Mo2O3 [R-3c]
functional: r2SCAN+U+rVV10
formation energy per atom: -1.9 eV per atom

Fr2IBr5 [Cm]
functional: r2SCAN+rVV10
formation energy per atom: -1.0 eV per atom

Rb2AgIrBr6 [Fm-3m]
functional: HSEsol
formation energy per atom: -1.0 eV per atom

NaSnP [P63mc]
functional: DFT-HSE06
formation energy per atom: -0.3 eV per atom

PbIr2S4 [Fd-3m], no spin
functional: DFT-r2SCAN
formation energy per atom: -0.4 eV per atom

Cs2FeF6 [I4/mmm]
functional: DFT-PBE
formation energy per atom: -2.5 eV per atom

WMoCl6 [C2]
functional: r2SCAN+U+rVV10
formation energy per atom: -1.2 eV per atom

Bi2HfO4Se [P4/mmm]
functional: vdW-DF-cx
formation energy per atom: -2.0 eV per atom

TaVC2 [P4/mmm]
functional: DFT-r2SCAN
formation energy per atom: -0.6 eV per atom

KLiZnO2 [I-4m2]
functional: DFT-HSE06
formation energy per atom: -1.6 eV per atom

KY2FeS5 [P3m1]
functional: DFT-r2SCAN
formation energy per atom: -1.7 eV per atom

NiPO4 [Cmcm]
functional: r2SCAN+U
formation energy per atom: -1.8 eV per atom

Tl2ZrS3 [P21/m]
functional: rev-vdW-DF2
formation energy per atom: -1.1 eV per atom

KSrSb [Pnma]
functional: DFT-PBE
formation energy per atom: -0.8 eV per atom

VSiN2 [R-3m]
functional: DFT-r2SCAN
formation energy per atom: -0.9 eV per atom

CuCrO4 [I-4]
functional: DFT-r2SCAN
formation energy per atom: -1.4 eV per atom

CoNi3 [P63/mmc]
functional: DFT-PBE
formation energy per atom: 0.0 eV per atom

Mn2AlN4 [Fd-3m]
functional: DFT-r2SCAN
formation energy per atom: -0.6 eV per atom

TlB2F7 [Pa-3]
functional: DFT-r2SCAN
formation energy per atom: -2.9 eV per atom

RbYbI3 [Pnma]
functional: r2SCAN+rVV10
formation energy per atom: -1.8 eV per atom

Al2Ge2O7 [P-31m]
functional: r2SCAN+rVV10
formation energy per atom: -2.5 eV per atom

rock-salt CsCl
functional: DFT-PBE
formation energy per atom: -2.0 eV per atom
experiment: CsCl (Pm-3m): formation enthalpy = -443.04 kJ/mol (298 K)

β-HgS [F-43m]
functional: DFT-PBE
formation energy per atom: -0.2 eV per atom
experiment: formation enthalpy = -53.6 kJ/mol (metacinnabar, 298 K)

Ni2SiSe [P-6m2]
functional: DFT-PBE
formation energy per atom: -0.3 eV per atom